Simulation summary

orthorhombic strontium thioaluminate (space group Fddd, No. 70), substitutional N on the S site (N_S), Wyckoff position 32h (0.01, 0.35, 0.5), at the chemical potential limit most favourable to the defect / r²SCAN with HSE06 band edges / E_form at the VBM (q = +2): 1.53 eV / E_form at the VBM (q = 0): 2.93 eV / E_form at the VBM (q = -1): 4.39 eV
CuAlxIn1−xSe2 (x = 0.375) (space group I-42d, No. 122), substitutionally disordered alloy / HSE06 / calculated band gap: 1.22 eV